compound & case & method & R(Cl-As) in the transition-state geometry, new bond [angstrom] & R(H-As) in the transition-state geometry, new bond [angstrom] & R(Cl-H) in the transition-state geometry, bond broken [angstrom] & lower limit of the transition-state imaginary frequency [1/cm] \\
\hline
clean GaAs(001)-c(4×4)β & reaction HCl(g) → Cl* + H* (dissociative adsorption) at the two atoms of one dimer (bare As and bare As), the dimer is the middle one of its block, 1.28 nm² cell & r2SCAN+rVV10 & 3.00 & 1.56 & 2.01 & 553 \\